At the PET-MAD-S 1.6 (machine-learned potential) level, V$_{4}$AuAsN$_{2}$ (P$\bar{6}$m2) shows a lowest zone-center optical phonon frequency (negative if imaginary) of 73.32 cm⁻¹. At the PBEsol level, AlNbO4 (I41md) shows a lowest zone-center optical phonon frequency (negative if imaginary) of 64.97 cm⁻¹. According to PBEsol, Sc2Ni2Si (C2/c) has a lowest zone-center optical phonon frequency (negative if imaginary) of 121.8 cm⁻¹. According to SevenNet-0 (machine-learned potential), RbMgBi (P4/nmm) has a lowest zone-center optical phonon frequency (negative if imaginary) of 44.90 cm⁻¹. According to PET-OMat-S (machine-learned potential), Rh$_{2}$Co (P$\bar{3}$m1) has a lowest zone-center optical phonon frequency (negative if imaginary) of 70.35 cm⁻¹. According to PBEsol, Ba$_{2}$MgBi$_{2}$ (Ibam) has a lowest zone-center optical phonon frequency (negative if imaginary) of 39.95 cm⁻¹. According to PBEsol, Ti$_{3}$Nb$_{2}$Ru$_{5}$ (P2/m) has a lowest zone-center optical phonon frequency (negative if imaginary) of 105.1 cm⁻¹. At the PBEsol level, Pd$_{8}$Al$_{2}$Sb (C2/m) shows a lowest zone-center optical phonon frequency (negative if imaginary) of 59.65 cm⁻¹. At the MACE-MPA-0 (machine-learned potential) level, Nb$_{4}$Ir$_{5}$Zn (P4/mmm) shows a lowest zone-center optical phonon frequency (negative if imaginary) of 43.59 cm⁻¹. At the PBEsol level, HfZrMoIr (F-43m) shows a lowest zone-center optical phonon frequency (negative if imaginary) of 142.1 cm⁻¹. At the PET-OMat-S (machine-learned potential) level, Ba2SrCa (P4mm) shows a lowest zone-center optical phonon frequency (negative if imaginary) of 55.52 cm⁻¹. At the MACE-MPA-0 (machine-learned potential) level, HfAu2Al (P63/mmc) shows a lowest zone-center optical phonon frequency (negative if imaginary) of 44.70 cm⁻¹. At the SevenNet-l3i5 (machine-learned potential) level, Mo2Ru4CuAl (R-3m) shows a lowest zone-center optical phonon frequency (negative if imaginary) of 92.34 cm⁻¹. According to PET-OMat-S (machine-learned potential), KGeVCl$_{6}$ (P312) has a lowest zone-center optical phonon frequency (negative if imaginary) of 20.76 cm⁻¹. According to MACE-MPA-0+D3(BJ) (machine-learned potential), Sr$_{2}$Zr$_{3}$O$_{8}$ (C2/m) has a lowest zone-center optical phonon frequency (negative if imaginary) of 87.41 cm⁻¹. According to MACE-MPA-0 (machine-learned potential), LaRhGe (P6$_{3}$/mmc) has a lowest zone-center optical phonon frequency (negative if imaginary) of 30.99 cm⁻¹.